Simulation summary

Sr-Ta co-doped m-Hf0.5Zr0.5O2 (P21/c), 3.12 cat% Sr and 6.25 cat% Ta (cell and ions relaxed to zero stress, single Zr15Hf14Ta2SrO64 SQS cell) was studied in r²SCAN+rVV10, where its average dynamical charge of Ta, Born (transverse) equals 6.22 e, its average dynamical charge of Hf, Born (transverse) equals 5.20 e, its average dynamical charge of Zr, Born (transverse) equals 5.27 e, its average dynamical charge of Sr, Born (transverse) equals 2.61 e and its average dynamical charge of O, Born (transverse) equals -2.61 e.
Ta/N co-substituted polar orthorhombic Hf0.5Zr0.5O2, Ta at 12.5% of the cation sublattice and N at 6.25% of the anion sublattice (cell and ions relaxed to zero stress, single Hf14Zr14Ta4O60N4 SQS cell) was studied in r²SCAN+rVV10, where its average dynamical charge of Ta, Born (transverse) equals 6.11 e, its average dynamical charge of Hf, Born (transverse) equals 5.27 e, its average dynamical charge of Zr, Born (transverse) equals 5.39 e, its average dynamical charge of O, Born (transverse) equals -2.68 e and its average dynamical charge of N, Born (transverse) equals -3.24 e.